First-principles data

PBEsol+DMFT run on tetragonal AuCoPSr₂ in P4/mmm finished: largest lasting moment of a d shell in the paramagnet = 1.349 μB, largest instantaneous moment of a d shell = 1.681 μB
DFT (LDA) run on tetragonal Cu₂NaSe₄V in P4̄2m (remark: doubtful: it includes the strain energy of another functional's geometry) finished: formation energy = -0.54 eV per atom
HSE12s run on SrAu2ZnGa in I-4m2 finished: computed band gap = 0.00 eV
DFT-r2SCAN run on tetragonal BiTi₂ in I4/mmm, ε_biax = +3% in the (100) plane, all other strains zero finished: mean distance to the nearest neighbour = 2.966 Å, shortest distance from Bi to its first shell of neighbours = 2.977 Å, longest distance from Bi to its first shell of neighbours = 3.088 Å